Formula, Case, Functional, Remark, Result
dissociation of CH3CH2C* into CH3CHC* and H* on Si-terminated hexagonal MoSi2(10-11), -, r2SCAN+rVV10//rev-vdW-DF2, not checked against measurements, reaction energy at infinite separation of the adsorbed species -0.18 eV
clean Ru(0001), "reaction RuO4 → RuO3* + O* at a full inhibitor layer of pivalic acid (bound by tBuCOOH → C5H9O2* + ½ H2; 3.8 per nm²), less one molecule per cell,, surface cell area 1.57 nm²", r2SCAN+rVV10, not checked against measurements; other bonds change too, ΔE_r for forming the adsorbed products from the non-interacting reactants -5.71 eV
CCCHCO* → CHCC* + CO* on Co(0001), -, RPBE//rev-vdW-DF2, not checked against measurements, reaction energy at infinite separation of the adsorbed species -0.38 eV
clean Mo(110), "reaction AlEt3 → AlEt2* + Et* (AlEt3 = triethylaluminium) at a full inhibitor layer of butanethiol (bound by BuSH → C4H9S* + ½ H2; 5.9 per nm²), surface cell area 1.54 nm²", optB88-vdW//r2SCAN+rVV10, "not checked against measurements; the inhibitors move aside, over an unknown barrier", ΔE_r for forming the adsorbed products from the non-interacting reactants 2.12 eV
amorphous SiO2 with 4.1 OH per nm², "reaction C4H7O2* + H* → nPrCOOH at a full inhibitor layer of butanoic acid (bound by nPrCOOH + OH* → C4H7O2* + H2O; 3.4 per nm²), 1.45 nm² cell", optB88-vdW//r2SCAN+rVV10, r2SCAN+rVV10 missed its lab check on layers' densities and losses; one patch of a glass that a learned potential made; the slab has a lower form, "overall reaction energy to the desorbed, non-interacting products 1.68 eV"
reaction EtCpH* → (EtCp)* + H* on Al/Ni-terminated NiAl(110), EtCpH: 1-ethylcyclopentadiene, RPBE//rev-vdW-DF2, not checked against measurements, reaction energy at infinite separation of the adsorbed species 0.10 eV
amorphous HfO2 with 6.7×10¹⁴ OH/cm², "reaction Hf(NMe2)4 → HfC8H24N4(H)* (in which the surface's O-H bond parts, with what it took from the surface in brackets; Hf(NMe2)4 = tetrakis(dimethylamido)hafnium) at a full inhibitor layer of chlorotrimethylsilane (bound by SiMe3Cl + H* → SiC3H9* + HCl; 2.5 per nm²), surface cell area 1.19 nm²", ωB97M-V//r2SCAN+rVV10, "not checked against measurements; a product has no bond to the surface, and might desorb; one patch of a glass that a learned potential made", ΔE_r for forming the adsorbed products from the non-interacting reactants -0.92 eV
dissociation of adsorbed C2H4 into adsorbed CH2CH and H on Ir(211), -, r2SCAN+rVV10//rev-vdW-DF2, not checked against measurements, reaction energy at infinite separation of the adsorbed species -0.50 eV
amorphous Si3N4 surface with 4.3 NH2 nm⁻² and 4.3 NH nm⁻², "reaction N-H* + HfCl4 → N-HfCl3* + HCl at a full inhibitor layer of CF3COOH (bound by CF3COOH + NH2* → C2O2F3* + NH3; 3.4 per nm²), surface cell area 1.16 nm²", r2SCAN+rVV10, not checked against measurements; its edge-sharing tetrahedra may be unusually reactive; one patch of a glass that a learned potential made; the slab has a lower form, "ΔE_r for forming the adsorbed products from the non-interacting reactants 0.18 eV; overall reaction energy, separated reactants to separated products 0.12 eV"
reaction SiF* → F* + Si* on Ru/Si-terminated CsCl-type RuSi(110), -, rev-vdW-DF2, not checked against measurements, reaction energy at infinite separation of the adsorbed species 0.93 eV
the reaction N2* → 2 N* on Rh(111) precovered with 7.0 Cl per nm², 1.01 nm² cell, rev-vdW-DF2, not checked against measurements, reaction energy at infinite separation of the adsorbed species 1.09 eV
elementary step *OH → *H + *O on the Al-terminated (100) surface of RuAl, -, optB88-vdW//rev-vdW-DF2, not checked against measurements, reaction energy at infinite separation of the adsorbed species -0.07 eV